BaPt4B4 (I4/m), (001) surface, 7.0 Å film by HISS (remark: doubtful: it includes the strain energy of another functional's geometry) → surface energy γ 1.40 J m⁻²
Rb-Mg-Bi compound RbMgBi (P4/nmm, No. 129), (1 0 0) surface, t_film = 7.4 Å by HSE06 → surface energy γ 0.38 J m⁻²
Pt-Cu-Ga compound PtCu4Ga (P-3m1, No. 164), (10-10) surface, t_film = 10.8 Å by SevenNet-l3i5 (machine-learned potential) → surface energy γ 1.25 J m⁻²
HfNb2TiO8 (Cmm2), (010) surface, 10.1 Å film by r2SCAN (remark: doubtful: the cells may differ in a second way, such as a distortion that only some of them made, so their differences needn't come from the stated change) → surface energy γ 0.88 J m⁻²
Cu-Pd-Au-Sn compound CuPd6AuSn4 (P-3m1, No. 164), (10-10) surface, t_film = 7.8 Å by HSEsol (remark: doubtful: it includes the strain energy of another functional's geometry) → surface energy γ 1.33 J m⁻²
PtSeTe (P3m1, No. 156), (11-20) surface, t_film = 3.9 Å by PBEsol → surface energy γ 0.72 J m⁻²
Tl3ClBr2 (Immm), (001) surface, 13.7 Å film by LDA (remark: doubtful: it includes the strain energy of another functional's geometry) → surface energy γ 0.27 J m⁻²
Ga4AlPSb4 (Imm2, No. 44), (1 0 0) surface, t_film = 6.4 Å by r2SCAN → surface energy γ 0.65 J m⁻²
Y4ScSb5 (I4/m), (100) surface, 14.4 Å film by HSE06 (remark: doubtful: it includes the strain energy of another functional's geometry) → surface energy γ 0.80 J m⁻²
Ni-Cu compound Ni2Cu (I41/amd, No. 141), (0 0 1) surface, t_film = 20.9 Å by PBEsol → surface energy γ 2.25 J m⁻²
Sc-Ni-Al compound ScNi5Al4 (P4/mmm, No. 123), (1 1 0) surface, t_film = 8.2 Å by LDA (remark: doubtful: it includes the strain energy of another functional's geometry) → surface energy γ 1.85 J m⁻²
Cs2CuAuCl2Br4 (I4/mmm, No. 139), (1 0 0) surface, t_film = 7.5 Å by PET-MAD-S 1.6+D3(BJ) (machine-learned potential) → surface energy γ 0.25 J m⁻²
Mg-Pd-Al compound Mg2PdAl (P63/mmc, No. 194), (0001) surface, t_film = 8.6 Å by HSE06 (remark: doubtful: it includes the strain energy of another functional's geometry) → surface energy γ 0.86 J m⁻²
ZnTe (zinc telluride) (P42/mnm, No. 136), (1 0 0) surface, t_film = 7.4 Å by vdW-DF2 (remark: doubtful: it includes the strain energy of another functional's geometry) → surface energy γ 0.26 J m⁻² [measured: ZnTe (F-43m): surface energy = 0.56 J/m² ((110) face, fracture energy, fracture experiments)]
In3Te (indium telluride) (R-3m, No. 166), (11-20) surface, t_film = 8.2 Å by LDA (remark: doubtful: it includes the strain energy of another functional's geometry) → surface energy γ 0.44 J m⁻²
LiMgBN2 (I-4m2), (100) surface, 15.1 Å film by SevenNet-0 (machine-learned potential) → surface energy γ 0.61 J m⁻²
CuIn2AsTe2 (I-4m2), (100) surface, 8.7 Å film by PET-OMat-S (machine-learned potential) → surface energy γ 0.36 J m⁻²
InGa2Al2P5 (indium gallium aluminum phosphide) (Cm, No. 8), (0 1 0) surface, t_film = 7.8 Å by MACE-MPA-0 (machine-learned potential) → surface energy γ 0.70 J m⁻²
MgCd2Hg2S5 (magnesium cadmium mercury sulfide) (Imm2, No. 44), (1 0 0) surface, t_film = 6.2 Å by HSE06 → surface energy γ 0.39 J m⁻²
LaRu2Sb2 (lanthanum ruthenium antimonide) (I4/mmm, No. 139), (1 0 1) surface, t_film = 4.1 Å by N12 (remark: doubtful: it includes the strain energy of another functional's geometry) → surface energy γ 1.26 J m⁻²
Pd5Au4Ag2 (P-1), (100) surface, 9.5 Å film by HSE06 (remark: doubtful: it includes the strain energy of another functional's geometry) → surface energy γ 1.41 J m⁻²
Ba-Ca compound Ba8Ca (I4/mmm, No. 139), (1 0 0) surface, t_film = 6.4 Å by HSE12s (remark: doubtful: it includes the strain energy of another functional's geometry) → surface energy γ 0.36 J m⁻²
Rh2Si (rhodium silicide) (Pnma, No. 62), (0 0 1) surface, t_film = 11.1 Å by HSE06 (remark: doubtful: it includes the strain energy of another functional's geometry) → surface energy γ 2.32 J m⁻²
Sr-Al compound SrAl (R-3m, No. 166), (11-20) surface, t_film = 6.7 Å by PET-OMAD-S (machine-learned potential) → surface energy γ 0.66 J m⁻²